{"formula": "B5PBi2Sb2", "sg": "I-4m2, tetragonal", "xc": "PBEsol", "formation energy [eV/atom]": 0.49}
{"formula": "Co2CuFeLa4Ge8", "sg": "Cm, monoclinic", "case": "under biaxial strain of -3% in the (001) plane", "xc": "r2SCAN+SOC", "density of states N(E) averaged over approximately E_F ± 0.4 eV [states/eV per atom]": 0.488}